First-principles data

Crystal & Symmetry & Case & Method & Result \\
\hline
hexagonal perovskite barium nickelate & - & magnesium-for-nickel substitution (Mg$_{Ni}$), 1 of 6 replaced & r2SCAN+rVV10 & net spin magnetisation per cell 2 μB; maximum spin magnetic moment on a single atom 0.176 μB \\
Rh4NiIn5 & P4/mmm & Pb substituting for In (site 1 of 3), 1 in 20 & r²SCAN & cell length a 3.136 angstrom; c lattice constant 16.57 angstrom; average nearest-neighbor distance at the 8-coordinate dopant site 2.797 angstrom; lattice volume change on a per-atom basis 0.580 % \\
AuSn$_{5}$Sb$_{4}$(100) & I4/mmm, no. 139 & t$_{film}$ = 8.5 Å & optB88-vdW & work function 4.78 eV \\
Ti$_{6}$MoCu(100) & I4/mmm, no. 139 & t$_{film}$ = 4.3 Å & HSE & work function 4.10 eV \\